DFT results

Q: What does r²SCAN give for a neutral Sc-on-Al antisite in Sc2InAlN4 (P4/mmm) (32-atom cell, from the pure elements)?
A: The defect formation energy is -2.23 eV.

Task: estimate the DFT-LDA result for V_S⁰ (site 2 of 2) in TiMo₃S₂Se₆ (P3m1) (48-atom cell, from the pure elements) (remark: doubtful: it includes the strain energy of another functional's geometry).
Answer: defect formation energy 3.76 eV

Q: What does r²SCAN give for Ag_Bi⁰ in Ag₃Bi₃ZrS₈ (R3̄m) (30-atom cell, from the pure elements)?
A: The defect formation energy is 1.54 eV.

Q: What does HSE give for V_Mg⁰ in Mg₂FeO₄ (Fddd) (28-atom cell, from the pure elements) (remark: doubtful: it includes the strain energy of another functional's geometry)?
A: The defect formation energy is 7.11 eV.

Task: estimate the PET-MAD-S 1.6 (machine-learned potential) result for a neutral Ru vacancy in Ta2Ru (Cmcm) (36-atom cell, Ru-rich).
Answer: defect formation energy 2.84 eV

Q: What does SevenNet-0 (machine-learned potential) give for a neutral Ge-on-Si antisite (site 5 of 10) in SnGeSi10 (P3m1) (48-atom cell, from the pure elements)?
A: The defect formation energy is -0.05 eV.

Task: estimate the r2SCAN+D3(BJ) result for V_Se⁰ (next to 3 Hg) in SnHgSe₂ (R3m) (28-atom cell, from the pure elements).
Answer: defect formation energy 1.33 eV

Task: estimate the GGA-PBEsol result for Nb_Ta⁰ (site 2 of 3) in Ta₅Nb₇ (Cmmm) (24-atom cell, Nb-rich).
Answer: defect formation energy -0.01 eV

Task: estimate the GGA-PBEsol result for Bᵢ⁰ in CaY₆Se₈ (Fm3̄m) (60-atom cell, from the pure elements) (remark: doubtful).
Answer: defect formation energy 2.26 eV

Task: estimate the PET-OMat-S (machine-learned potential) result for a neutral Ir-on-Al antisite in Ir6InAl (P4/mmm) (32-atom cell, from the pure elements).
Answer: defect formation energy 0.78 eV

Q: What does optB88-vdW give for Si_Ge⁰ (site 3 of 5) in Sn₄SiGe₅ (Cm) (30-atom cell, from the pure elements)?
A: The defect formation energy is 0.21 eV.

Q: What does MACE-MPA-0 (machine-learned potential) give for Si_Zn⁰ in SrZn₄Si₃ (P4/mmm) (32-atom cell, from the pure elements)?
A: The defect formation energy is 0.83 eV.

Task: estimate the GGA-PBEsol result for V_Sr⁰ in Sr₂Pd₄CuSi₃ (P4̄m2) (30-atom cell, from the pure elements).
Answer: defect formation energy 3.50 eV

Task: estimate the HSE result for Zr_Mg⁰ in MgZrPdZn (F4̄3m) (32-atom cell, from the pure elements) (remark: doubtful: it includes the strain energy of another functional's geometry).
Answer: defect formation energy 0.63 eV

Q: What does PET-OMat-S (machine-learned potential) give for Pdᵢ⁰ in PdNiCuIn₂ (P3m1) (30-atom cell, from the pure elements)?
A: The defect formation energy is -1.55 eV.

Q: What does mBEEF give for V_Zr⁰ (13-fold site) in Hf₅Zr₃N₂ (C2/c) (40-atom cell, from the pure elements) (remark: doubtful: it includes the strain energy of another functional's geometry)?
A: The defect formation energy is 2.77 eV.

Q: What does HSE give for Teᵢ⁰ in HgZn₅Se₃Te₃ (P3m1) (36-atom cell, from the pure elements)?
A: The defect formation energy is 2.34 eV.

Task: estimate the DFT-LDA result for a neutral Re-on-Ta antisite (site 2 of 2) in Ta3ReSe8 (Imm2) (24-atom cell, from the pure elements) (remark: doubtful: it includes the strain energy of another functional's geometry).
Answer: defect formation energy 0.85 eV

Task: estimate the MACE-MPA-0 (machine-learned potential) result for V_Zr⁰ (next to 4 C and 2 N) in HfZr₃CN₃ (P4mm) (32-atom cell, from the pure elements).
Answer: defect formation energy 5.50 eV

Task: estimate the MACE-MPA-0 (machine-learned potential) result for V_Fe⁰ (site 1 of 3) in ScFeAl (Amm2) (36-atom cell, from the pure elements).
Answer: defect formation energy 2.07 eV

Task: estimate the r²SCAN result for v_O⁰ (site 1 of 2) in TiVO₃ (R32) (40-atom cell, from the pure elements) (remark: not the ground state).
Answer: defect formation energy 5.99 eV

Q: What does r2SCAN+D3(BJ) give for V_Ga⁰ in In₂GaPSb₂ (I4̄m2) (30-atom cell, from the pure elements)?
A: The defect formation energy is 2.58 eV.

Q: What does GGA-PBEsol give for V_Ti⁰ in Hf₂NbTi₂C₅ (R3̄m) (40-atom cell, from the pure elements)?
A: The defect formation energy is 8.44 eV.

Q: What does SevenNet-l3i5 (machine-learned potential) give for V_Hf⁰ (site 1 of 3) in Hf₅ZrC₂N₄ (P3̄m1) (36-atom cell, from the pure elements)?
A: The defect formation energy is 2.65 eV.

Q: What does r²SCAN give for V_Nb⁰ in NbCuSe₂ (P6₃mc) (32-atom cell, from the pure elements)?
A: The defect formation energy is 3.16 eV.

Task: estimate the GGA-PBEsol result for a neutral Pb vacancy (site 4 of 4) in Pb7Se5Te2 (C2/m) (42-atom cell, from the pure elements).
Answer: defect formation energy 2.11 eV

Q: What does r²SCAN give for Heᵢ⁰ in cubic aluminium fluoride (64-atom cell, Al-rich)?
A: The defect formation energy is 0.13 eV.

Task: estimate the GAM result for V_O⁰ (next to 1 Se) in CaH₄SeO₆ (C2/c) (24-atom cell, from the pure elements).
Answer: defect formation energy 0.87 eV

Q: What does GGA-PBEsol give for V_Ir⁰ (site 3 of 3) in TiIr₅ (Cmmm) (36-atom cell, Ir-rich)?
A: The defect formation energy is 2.68 eV.

Q: What does MS1 give for Bi_Zr⁰ (4-fold site) in Zr₆SnBi₂ (P31m) (27-atom cell, from the pure elements) (remark: doubtful: it includes the strain energy of another functional's geometry)?
A: The defect formation energy is 2.11 eV.

Q: What does PET-MAD-S 1.6 (machine-learned potential) give for Mg_Rh⁰ (site 4 of 4) in Mg₃LaRh₈ (Cm) (36-atom cell, from the pure elements)?
A: The defect formation energy is -0.16 eV.

Q: What does SevenNet-l3i5 (machine-learned potential) give for V_Cs⁰ in CsMg₄As₃ (P4/mmm) (32-atom cell, from the pure elements)?
A: The defect formation energy is 1.88 eV.